Computed values

formula; space group; theory; elastic constant C33 [GPa]; elastic constant C44 [GPa]; Poisson's ratio (Hill average); longitudinal speed of sound in a polycrystal [km/s]; transverse speed of sound in a polycrystal [km/s]; elastic Debye temperature [K]
ScInGa2O6; #146; PBEsol; 273.0; 73.10; 0.320; 7.072; 3.639; 546.5